Calculated properties

HSE06 ΔSCF on r²SCAN+rVV10 geometries gives a surface O atom (bonded to H and 3 La; donating an H bond to Br; 0.4 Å above the adsorbate-free surface's top heavy atom) beside reacted HBr (split into Br (on La) and H (on O)) on hexagonal La₂O₃ with a bare (0001) surface (coverage = 0.83/nm2) (remark: its lab check passed, but had no case like this; other products may be lower; a little less sure, as it converged slowly) a BE(O 1s) relative to E_vac of the surface prior to adsorption (single-line experimental calibration) of 535.67 eV.